C2N2Te3 (space group Pnma) by DFT-LDA (remark: doubtful: it includes the strain energy of another functional's geometry) -> heat of formation 0.66 eV atom⁻¹
intermetallic ScAgIn₂ (space group No. 225) by DFT (PBEsol) -> heat of formation -0.24 eV atom⁻¹
Rb₂GeBr₄ (space group No. 139) by r2SCAN meta-GGA -> heat of formation -1.50 eV atom⁻¹
Ag₃CoC₆N₆ (space group No. 162) by r2SCAN meta-GGA -> heat of formation 0.31 eV atom⁻¹